Computed values

GaAs (gallium monoarsenide), N interstitial, Cs-symmetric defect, net charge -1 | RPBE at r²SCAN's lattice | defect bond length d_N-As from a single-k-point calculation in the 64-site supercell: 1.866 angstrom